Simulation summary

Cd3InCr8AsSe3S12 [Pm] by r²SCAN -> shear modulus 34 GPa
MnFeN2 (manganese iron nitride) [I-42d] by GGA-PBEsol -> shear modulus 52 GPa, Young's modulus 146 GPa
Ni13Pt2 intermetallic [P-1] by r²SCAN -> shear modulus 84 GPa, Young's modulus 221 GPa
Zn2TeSe [Pna21] by r2SCAN+rVV10 -> shear modulus 27 GPa, Young's modulus 70 GPa
Mn4CoSiB2 [C2/m] by r²SCAN -> shear modulus 127 GPa, Young's modulus 303 GPa
FeO(OH) [Cm] by r2SCAN+U+rVV10 -> shear modulus 25 GPa, Young's modulus 69 GPa
beryllium phosphide [I41/amd] by r²SCAN -> shear modulus 77 GPa, Young's modulus 182 GPa
Ni2GeSi [P21/m] by r²SCAN -> shear modulus 80 GPa, Young's modulus 206 GPa
HgP2 (mercury phosphide) [P63/mmc] by r2SCAN+rVV10 -> shear modulus 19 GPa, Young's modulus 47 GPa
Mn2O(AsO4) [C2/c] by r²SCAN -> shear modulus 52 GPa, Young's modulus 134 GPa
Ca6MnBi3N2 (calcium manganese bismuth nitride) [I4/mmm] by r2SCAN+rVV10 -> shear modulus 30.2 GPa, Young's modulus 77 GPa
potassium gallium hydride [Pnma] by r²SCAN -> shear modulus 7 GPa, Young's modulus 19 GPa
Zr2SbO6 [Cc] by r²SCAN -> shear modulus 86 GPa, Young's modulus 220 GPa
Li8RhS6 (lithium rhodium sulfide) [R-3] by r²SCAN -> shear modulus 26 GPa, Young's modulus 66 GPa
AlCrO3 (aluminum chromium oxide) [R-3] by r2SCAN+U -> shear modulus 141 GPa, Young's modulus 355 GPa
HfMn3Co3Ni [R-3m] by r²SCAN -> shear modulus 97 GPa, Young's modulus 245 GPa
V3SeF7 [C2/c] by r2SCAN+U -> shear modulus 29 GPa, Young's modulus 75 GPa
V2Fe4BeSi [P4/mmm] by GGA-PBEsol -> shear modulus 156 GPa, Young's modulus 392 GPa
Co2PdAuGe2 [Amm2] by r²SCAN -> shear modulus 40 GPa, Young's modulus 111 GPa
FrRbRaSrBi2 [Pmc21] by r²SCAN -> shear modulus 8 GPa, Young's modulus 21 GPa
NiFeO2(OH)2 [Cc] by r2SCAN+U -> shear modulus 85 GPa, Young's modulus 212 GPa
perovskite magnesium metagermanate [Pnma] by r²SCAN -> shear modulus 128 GPa, Young's modulus 322 GPa
OI-titanium dioxide by r²SCAN -> shear modulus 120 GPa, Young's modulus 310 GPa; vs experiment: TiO2 (phase not stated): Young's modulus 290 GPa (ceramic); TiO2 (rutile, P42/mnm): shear modulus 112.4 GPa (ultrasonic)
TiOs3O8 (titanium osmium oxide) [P2] by GGA-PBEsol -> shear modulus 116.4 GPa, Young's modulus 304 GPa
potassium trivanadate [P21/m] by r2SCAN+rVV10 -> shear modulus 28 GPa, Young's modulus 72 GPa
Ba2WO3N [Immm] by r²SCAN -> shear modulus 65 GPa, Young's modulus 167 GPa
Al3BO6 [P-1] by r²SCAN -> shear modulus 160 GPa, Young's modulus 386 GPa
In3F5 (indium fluoride) [Pm] by r2SCAN+rVV10 -> shear modulus 21 GPa, Young's modulus 56 GPa
ScTiMn2Ge2 (scandium titanium manganese germanide) [P-62m] by r²SCAN -> shear modulus 66 GPa, Young's modulus 160 GPa
Hf3GeO8 [I-42m] by r²SCAN -> shear modulus 53.7 GPa, Young's modulus 149 GPa
Mg3RhO6 (magnesium rhodium oxide) [Ia-3] by r²SCAN -> shear modulus 74 GPa, Young's modulus 190 GPa
ScHfMnCo3 intermetallic [R3m] by r2SCAN+rVV10 -> shear modulus 55 GPa, Young's modulus 147 GPa